DFT results

| crystal | symmetry | system | theory | remark | result |
|---|---|---|---|---|---|
| La-Ag-In compound La5AgIn4 | P4/mmm | (101)-oriented surface, 10.9-Å-thick slab | HSE06 | - | density of states within about 0.2 eV of the Fermi energy 0.886 states/eV per atom |
| CuMn2Se4 (copper manganese selenide) | I41/amd | point defect Co_Mn, 1/8 substitution | PBEsol+DMFT | - | largest screened d-shell local moment in the paramagnetic phase 3.718 μB; largest instantaneous d-shell magnetic moment 3.873 μB |
| HfZr3S4Se4 | P1 | neutral point defect Se_i, 24-atom supercell, elemental reference states | r2SCAN | doubtful: it includes the strain energy of another functional's geometry | formation enthalpy 1.9 eV |
| Mn3CoSe4 (manganese cobalt selenide) | P-43m | - | MACE-MPA-0 (machine-learned potential) | not the ground state | Voigt–Reuss–Hill shear modulus 6.64 GPa; E_VRH 17.08 GPa; second-order elastic constant C11 20.02 GPa; second-order elastic constant C12 10.03 GPa; second-order elastic constant C44 8.03 GPa; highest phonon frequency at q = 0 for the cell used in the calculation 194.7 1/cm |
| MgPb3Sn2Te6 (magnesium lead tin telluride) | P-1 | neutral point defect V_Te (next to 2 Mg, 3 Pb and 1 Sn), 36 atoms per supercell | DD-r²SCANH+SOC | - | computed maximum gap around the Fermi energy 0.585 eV; computed electronic gap between occupied and empty levels 0.585 eV |
| GaAlSSe2 | Cc | - | PBEsol+D3(BJ) | - | hole effective mass (harmonic mean over directions) 0.574 m₀ |
| Hf7TiC8 (hafnium titanium carbide) | P4/mmm | point defect B_C (site 1 of 4), 1/16 substitution | PBEsol | - | density of states within about 0.4 eV of the Fermi energy 0.172 states/eV per atom |
| SrMgAlSi3 | P3m1 | - | vdW-DF2 | - | density of states within about 0.4 eV of the Fermi energy 0.372 states/eV per atom; SrMgSi4–SrMgAl4 mixing energy (P6/mmm endmembers as reference) -45.72 meV atom⁻¹ |
| SrZnSi (strontium zinc silicide) | P63/mmc | point defect Ga_Si, 1/8 substitution | r2SCAN | - | lattice constant a 4.283 Å; cell length c 9.084 Å; average distance from the impurity site to the 3 nearest atoms 2.490 Å; volumetric strain based on volume per atom 0.922 % |
| V2W2BC3 | Cm | - | rMS-RPBEl | - | density of states within about 0.4 eV of the Fermi energy 0.480 states/eV per atom |
| Pb6S2TeSe3 | Cm | - | r2SCAN | - | bulk modulus K 43 GPa |
| Ir4Sb4Te3S | R3 | - | PBEsol | - | E_form -0.4 eV/atom |